DFT results

DFT (r2SCAN) gives triclinic AsPd$_{72}$Si$_{23}$ [P1, No. 1] a density of 9.96 g/cm3, a decomposition energy ΔE$_d$ (compound minus competing phases) of 0 meV per atom, a cohesive energy per atom of 4.82 eV per atom and a total density of states (TDOS) at E$_F$ of 0.23 per eV per atom.
r2SCAN+rVV10 predicts that β-GeS2 [P21/c] has a magnetic moment per atom of 0.0 Bohr magnetons per atom.
r2SCAN+U gives triclinic C$_2$Mn$_2$Na$_5$O$_{14}$P$_2$ [P$\bar{1}$, No. 2] a density of 2.93 g/cm3 and a decomposition energy ΔE$_d$ (compound minus competing phases) of 0 meV per atom.
an estimate of Ce³⁺'s light (r2SCAN+U ΔSCF and a learned potential's force constants) predicts that Ba2TeBr2 [Pnma] has an estimated Stokes shift for trivalent cerium of 0.09 eV and an estimated PL linewidth of each Ce(III) doublet component at T = 300 K of 114 meV.
hybrid DFT (HSE06) gives monoclinic GeTe$_2$ [P2$_1$/c, No. 14] a calculated minimum vertical gap between the valence and conduction bands of 1.27 eV and a calculated energy gap including spin-orbit interaction of 1.02 eV. When GeTe2 (cubic) is measured, the optical gap is 0.7 eV (film, annealed at 200 °C, crystallised, some Te-Te bonds, Tauc plot).
DFT (r2SCAN) predicts that Mg2Pt [Fd-3m] has a density of 7.51 g/cm3, a decomposition energy ΔE$_d$ (compound minus competing phases) of 11 meV per atom, a cohesive energy per atom of 3.76 eV per atom and a total density of states (TDOS) at E$_F$ of 0.38 per eV per atom.
DFT (PBEsol) predicts that CrTa11N12 [R32] has an elastic shear modulus of 246 GPa and a modulus of elasticity of 599 GPa.
r2SCAN+rVV10 predicts that trigonal Br$_6$Na$_3$Sc [P$\bar{3}$1c, No. 163] has a magnetic moment per atom of 0.0 Bohr magnetons per atom.
DFT (r2SCAN) predicts that the (221) facet of tetragonal Ge$_2$Sc$_3$ [P4/mbm, No. 127] has a surface energy of 1.3 J m-2.
DFT (r2SCAN) gives rhombohedral Fe$_4$Ir [R$\bar{3}$m, No. 166] a formation energy per atom of -0.1 eV per atom.
DFT (r2SCAN) predicts that the (001) facet of tetragonal CReTa [P4/nmm, No. 129] has an E$_{vac}$ − E$_F$ of 3.4 eV.
HSEsol gives hexagonal GaLaMg [P$\bar{6}$2m, No. 189] a density of 5.16 g/cm3 and a decomposition energy ΔE$_d$ (compound minus competing phases) of -52 meV per atom.
hybrid DFT (HSE06) predicts that hexagonal KSbZn [P6$_3$/mmc, No. 194] has a magnetic moment per atom of 0.0 Bohr magnetons per atom.
DFT (r2SCAN) predicts that the (010) facet of orthorhombic O$_4$SiSr$_2$ [Pnma, No. 62] has a surface energy of 1.0 J m-2.
DFT (r2SCAN) gives Mg3CuZn2Sn3 [P3m1] a formation energy per atom of -0.2 eV per atom.
r2SCAN+rVV10 gives the (010) facet of monoclinic Au$_2$Se$_3$Sn [Cc, No. 9] a surface energy of 0.5 J m-2.
DFT (r2SCAN) gives HfZr2O6 [Pnnm] a volume per atom of 13 A^3/atom.
DFT (r2SCAN) predicts that tetragonal Al$_2$InPd$_5$ [I4/mmm, No. 139] has a formation energy per atom of -0.8 eV per atom.
r2SCANh gives CaY16Zn7S32 [P-43m] a density of 3.64 g/cm3 and a decomposition energy ΔE$_d$ (compound minus competing phases) of 58 meV per atom.
DFT (r2SCAN) gives orthorhombic HoNiSi$_2$ [Cmcm, No. 63] (remark: 4f moments left out) a magnetic moment per atom of 0.0 Bohr magnetons per atom.
DFT (r2SCAN) gives tetragonal CuGa$_3$P$_2$Se$_2$ [P$\bar{4}$m2, No. 115] a r2SCAN-calculated ε$_{inf}$ of 9.42.
DFT (r2SCAN) predicts that UIr [Cmcm] has a formation energy of the most stable exchange antisite pair of 3.67 eV.
the study of a defect (r2SCAN, against HSE06's band edges) gives substitutional Pd on the Sc site in orthorhombic S$_3$Sc$_2$ [Fddd, No. 70] a defect formation energy E$_f$ (E$_F$ at midgap, most favorable chemical potentials) of 1.11 eV.
r2SCAN+rVV10 gives rhombohedral CsF$_6$U [R$\bar{3}$, No. 148] (remark: the magnetic order is undecided) a maximum local magnetic moment of 0.87 Bohr magnetons, a magnetic polarization J of 0.08 T and a ferromagnetic stabilization energy relative to the lowest competing magnetic order of 0.0 meV per magnetic atom.